Q: What does r²SCAN on HSE06 geometries give for the (H(i) + Ti(Hf)) complex in ordered Hf0.5Zr0.5O2 [Pc] (polar orthorhombic phase, Hf and Zr in alternate (001) planes, charge -3, spin 1, about C1 symmetry, nucleus: Zr with 7 O at 2.07 to 2.34 Å, 3.4 Å from the atom with the most spin) (remark: hardly checked against measurements for such a metal; the isotropic part is numerically unsure by about 3 MHz; the isotropic part lacks core polarization; in a test radical the isotropic part was over 25% off the all-electron value)?
A: The isotropic hyperfine parameter a for zirconium-91 is 2.72 MHz.

Task: estimate the HSE06 result for Ru on Zr's site in monoclinic ZrO2 [P21/c] (charge -3, spin 1/2, about C1 symmetry, nucleus: Zr with 7 O at 2.01 to 2.30 Å and 1 Ru at 2.79 Å, 2.79 Å from the atom with the most spin) (remark: hardly checked against measurements for such a metal; this charge is never the stable one; the isotropic part is numerically unsure by about 3 MHz; the isotropic part lacks core polarization).
Answer: isotropic hyperfine parameter a for zirconium-91 1.59 MHz